First-principles data

| formula | symmetry | case | method | remark | result |
|---|---|---|---|---|---|
| Na4MgSi2Se6 | C2 | electrons in the conduction band | HSE06+SOC | - | Seebeck coefficient at 900 K (doping 1e+18 per cm³) -709 μV/K; Seebeck coefficient at 900 K (doping 1e+19 per cm³) -510 μV/K; Seebeck coefficient at 900 K (doping 1e+20 per cm³) -314 μV/K; Seebeck coefficient at 900 K (doping 1e+21 per cm³) -127 μV/K |
| Ca2SnS4 | Pnma | mobile holes (h⁺) | r2SCAN+SOC | - | Seebeck coefficient at 900 K (doping 1e+18 per cm³) 736 μV/K; Seebeck coefficient at 900 K (doping 1e+19 per cm³) 537 μV/K; Seebeck coefficient at 900 K (doping 1e+20 per cm³) 341 μV/K; Seebeck coefficient at 900 K (doping 1e+21 per cm³) 155 μV/K |
| BaSb2B2O7 | R32 | holes | HSE06+SOC | - | Seebeck coefficient at 900 K (doping 1e+18 per cm³) 668 μV/K; Seebeck coefficient at 900 K (doping 1e+19 per cm³) 470 μV/K; Seebeck coefficient at 900 K (doping 1e+20 per cm³) 275 μV/K; Seebeck coefficient at 900 K (doping 1e+21 per cm³) 103 μV/K |
| SrCd2As2 | P-3m1 | mobile holes (h⁺) | HSE06+SOC | - | Seebeck coefficient at 900 K (doping 1e+18 per cm³) 558 μV/K; Seebeck coefficient at 900 K (doping 1e+19 per cm³) 393 μV/K; Seebeck coefficient at 900 K (doping 1e+20 per cm³) 213 μV/K; Seebeck coefficient at 900 K (doping 1e+21 per cm³) 90 μV/K |
| antifluorite K2PtCl6 | - | mobile holes (h⁺) | r2SCAN+SOC | - | Seebeck coefficient at 900 K (doping 1e+18 per cm³) 796 μV/K; Seebeck coefficient at 900 K (doping 1e+19 per cm³) 598 μV/K; Seebeck coefficient at 900 K (doping 1e+20 per cm³) 399 μV/K; Seebeck coefficient at 900 K (doping 1e+21 per cm³) 198 μV/K |
| BaMg2Se3 | Immm | electrons in the conduction band | r2SCAN+SOC | - | Seebeck coefficient at 900 K (doping 1e+18 per cm³) -534 μV/K; Seebeck coefficient at 900 K (doping 1e+19 per cm³) -337 μV/K; Seebeck coefficient at 900 K (doping 1e+20 per cm³) -157 μV/K |
| ordered MgTe0.2Se0.8 | I-4m2 | electrons in the conduction band | HSE06+SOC | - | Seebeck coefficient at 900 K (doping 1e+18 per cm³) -441 μV/K; Seebeck coefficient at 900 K (doping 1e+19 per cm³) -248 μV/K; Seebeck coefficient at 900 K (doping 1e+20 per cm³) -90 μV/K |
| sillenite-type Bi12GeO20 | - | electrons in the conduction band | r2SCAN+SOC | - | Seebeck coefficient at 900 K (doping 1e+18 per cm³) -681 μV/K; Seebeck coefficient at 900 K (doping 1e+19 per cm³) -483 μV/K; Seebeck coefficient at 900 K (doping 1e+20 per cm³) -287 μV/K; Seebeck coefficient at 900 K (doping 1e+21 per cm³) -106 μV/K |
| Li2CdSn | F-43m | electrons in the conduction band | HSE06+SOC | - | Seebeck coefficient at 900 K (doping 1e+18 per cm³) 31 μV/K; Seebeck coefficient at 900 K (doping 1e+19 per cm³) 28 μV/K; Seebeck coefficient at 900 K (doping 1e+20 per cm³) -2 μV/K; Seebeck coefficient at 900 K (doping 1e+21 per cm³) -124 μV/K |
| LaMgSn2 | I-42m | electrons in the conduction band | r2SCAN+SOC | The undoped crystal's own electrons and holes change the coefficient by 10 μV/K or more up to 10²¹ per cm³ at 300 K, up to 10²¹ at 600 K and up to 10²¹ at 900 K, and the second set's often at heavier doping and lower temperature too. Those values, of which some even have their sign reversed, hang on the overlap, and on giving electrons and holes the same relaxation time. r2SCAN can close a real gap. HSE06 gives these bands no gap | Seebeck coefficient at 900 K (doping 1e+18 per cm³) 17 μV/K; Seebeck coefficient at 900 K (doping 1e+19 per cm³) 16 μV/K; Seebeck coefficient at 900 K (doping 1e+20 per cm³) 15 μV/K; Seebeck coefficient at 900 K (doping 1e+21 per cm³) 7 μV/K |
| Na2W4O13 | C2/m | electrons | HSE06+SOC | - | Seebeck coefficient at 900 K (doping 1e+18 per cm³) -652 μV/K; Seebeck coefficient at 900 K (doping 1e+19 per cm³) -454 μV/K; Seebeck coefficient at 900 K (doping 1e+20 per cm³) -256 μV/K; Seebeck coefficient at 900 K (doping 1e+21 per cm³) -64 μV/K |
| elpasolite Cs2NaBiF6 | - | electrons in the conduction band | HSE06+SOC | - | Seebeck coefficient at 900 K (doping 1e+18 per cm³) -720 μV/K; Seebeck coefficient at 900 K (doping 1e+19 per cm³) -522 μV/K; Seebeck coefficient at 900 K (doping 1e+20 per cm³) -324 μV/K; Seebeck coefficient at 900 K (doping 1e+21 per cm³) -135 μV/K |